DFT results

We ran PET-OMat-S (machine-learned potential) on Pd substituting for Ru (site 1 of 3) in Sc6Ru5Fe (C2/m) (1 in 10) and found that its ΔE_sub is -1.20 eV.

When a cadmium atom occupying a mercury lattice site (Cd_{Hg}) in Cu2HgSnS4 (No. 121) (1-in-4 replacement) is calculated with PET-OMAD-S (machine-learned potential), the ΔE_sub is -0.84 eV.

We ran r2SCAN+D3(BJ) on a rhodium atom occupying an indium lattice site (Rh_{In}) (site 1 of 2) in c-indium(III) oxide (1-in-16 replacement) and found that its ΔE_sub is 2.54 eV.

We ran GGA-PBEsol on a barium atom occupying a sodium lattice site (Ba_{Na}) in Rb2Na2ThO4 (No. 12) (1-in-6 replacement) and found that its ΔE_sub is -0.56 eV.

We ran r2SCAN+rVV10 on a palladium atom occupying a copper lattice site (Pd_{Cu}) (site 3 of 5) in LaCu10In (No. 47) (1-in-20 replacement) and found that its ΔE_sub is -0.69 eV.

We ran HSE on Br substituting for Te (3-fold site) in AsTe2 (C2/m) (1 in 24) (remark: doubtful: the cells may differ in a second way, such as a distortion that only some of them made, so their differences needn't come from the stated change) and found that its ΔE_sub is -1.32 eV.

We ran GGA-PBEsol on an indium atom occupying a cadmium lattice site (In_{Cd}) in Cd2HgZnSe4 (No. 38) (1-in-8 replacement) and found that its ΔE_sub is 0.61 eV.

When a titanium atom occupying an indium lattice site (Ti_{In}) (next to 3 As and 1 P) in In4Ga2PAs5 (No. 5) (1-in-12 replacement) is calculated with DFT-LDA (remark: doubtful: it includes the strain energy of another functional's geometry), the ΔE_sub is 0.26 eV.